DFT results

When 6-atom Fe cluster on the Ru(0001) surface (lowest form found, unreacted with the surface) is calculated with r2SCAN+rVV10 (remark: this method missed its lab check; the program warned about an electronic state; its magnetic state differs between methods), the energy cost of splitting off one atom as an isolated adatom is 0.30 eV.
When Ti3/MoS2 monolayer, freestanding, with 1 in 16 top S atoms vacant (lowest form found, unreacted with the surface) is calculated with DFT-PBEsol (remark: the same calculation in r2SCAN+rVV10 missed its lab check; each separated part has a vacancy of its own; rests on an intact structure that is metastable against reacting with the surface; a cluster reacted with the surface in this method; the heaped form may be barely stable, or a saddle; the flat form isn't level), the energy cost of splitting off one atom as an isolated adatom is -1.66 eV.
We ran r2SCAN+rVV10 on cluster of 6 In atoms on Si(111) terminated by a single H on each top Si atom (lowest form found, unreacted with the surface) (remark: this method missed its lab check; a larger cell may hold a lower, longer shape; rests on an intact structure that is metastable against reacting with the surface) and found that its energy cost of splitting off one atom as an isolated adatom is 1.70 eV, its E_frag (4 + 2 atoms, fragments adsorbed) is 2.31 eV and its E_frag (3 + 3 atoms, fragments adsorbed) is 2.93 eV.
When a 6-atom Rh cluster on α-cristobalite SiO2(101) with 4.9 F per nm² (lowest form found, unreacted with the surface) is calculated with r2SCAN+rVV10 (remark: this method missed its lab check; an atom lies within the surface; rests on an intact structure that is metastable against reacting with the surface), the energy cost of splitting off one atom as an isolated adatom is 3.13 eV.
When Mo_4 cluster on graphene (lowest form found, unreacted with the surface) is calculated with r2SCAN+rVV10 (remark: this method missed its lab check; the program warned about an electronic state), the energy cost of splitting off one atom as an isolated adatom is 3.59 eV.
When a 3-atom Co cluster on monolayer WSe2 (lowest form found, unreacted with the surface) is calculated with r2SCAN+rVV10 (remark: this method missed its lab check; an atom lies within the surface; rests on an intact structure that is metastable against reacting with the surface), the energy cost of splitting off one atom as an isolated adatom is 0.84 eV.
When a 6-atom Mo cluster on fluorinated α-Al2O3(0001), with 15.3 bridging F per nm² (lowest form found, unreacted with the surface) is calculated with r2SCAN+rVV10 (remark: this method missed its lab check; rests on an intact structure that is metastable against reacting with the surface), the energy cost of splitting off one atom as an isolated adatom is 4.11 eV.
We ran DFT-PBEsol on an adsorbed ruthenium cluster of 4 atoms on clean TiC(100) (lowest form found, unreacted with the surface) (remark: the same calculation in r2SCAN+rVV10 missed its lab check; a much lower form may have been missed; rests on an intact structure that is metastable against reacting with the surface) and found that its energy cost of splitting off one atom as an isolated adatom is 2.61 eV.
When a 5-atom Ir cluster on monolayer MoTe2 (lowest form found, unreacted with the surface) is calculated with rev-vdW-DF2 (remark: the same calculation in r2SCAN+rVV10 missed its lab check; rests on an intact structure that is metastable against reacting with the surface), the energy cost of splitting off one atom as an isolated adatom is 1.93 eV and the E_frag (3 + 2 atoms, fragments adsorbed) is 3.54 eV.
When a supported Ir_3 cluster on bare α-MoO3(010) (lowest form found, unreacted with the surface) is calculated with rev-vdW-DF2 (remark: the same calculation in r2SCAN+rVV10 missed its lab check; an atom lies within the surface), the energy cost of splitting off one atom as an isolated adatom is 0.70 eV.
We ran r2SCAN+rVV10 on an adsorbed rhodium cluster of 3 atoms on clean ZrN(100) (lowest form found, unreacted with the surface) (remark: this method missed its lab check; the program warned about an electronic state) and found that its energy cost of splitting off one atom as an isolated adatom is 0.47 eV.
When 5-atom Al cluster on the Pt(111) surface (lowest form found, unreacted with the surface) is calculated with RPBE (remark: the same calculation in r2SCAN+rVV10 missed its lab check; a larger cell may hold a lower, longer shape; rests on an intact structure that is metastable against reacting with the surface), the energy cost of splitting off one atom as an isolated adatom is -0.21 eV.